Computed values

Calculations on BaZn4O5 (space group Amm2) with r²SCAN yield a volume per atom of 13.1 Å^3/atom.
Calculations on the zirconium oxide Zr₅O₃ (space group Cm) with r²SCAN yield a D_calc of 6.85 g/cc, an energy relative to competing phases of 13 meV per atom, a cohesive energy of 6.82 eV/atom and a density of states at the Fermi level of 0.26 per eV per atom.
Calculations on the (100) surface of zinc rhodium iridium sulfide Zn₂RhIr₃S₈ (space group P-43m) with r²SCAN (remark: may be polar) yield a γ_surf of 1.16 J m⁻².
With r²SCAN, we obtain for Ni₃SiH (space group Pm-3m) an E_form of -0.30 eV/atom.